{"compound": "Ag4 In5(100)", "space_group": "C2/m, no. 12", "system": "15.0 Å film", "method": "HISS", "calculated bandgap energy [eV]": 0.00}
{"compound": "Pd4Cu5", "space_group": "I4/mmm", "system": "(110) surface, 17.0 Å film", "method": "DFT-PBEsol", "work function [eV]": 4.94}